| Compound | Symmetry | Functional | Result |
|---|---|---|---|
| hexagonal ZnTe | P6₃mc, hexagonal | an optimally tuned hybrid (PBE-based) | SR exact-exchange weight from optimal tuning 32.2 %; spatial spread of the Wannier orbital on which the hybrid functional is tuned 3.54 Å² |
| Cu9Be4AuSi4B2S20 | P1 | r²SCAN | calculated band gap Eg 2.15 eV |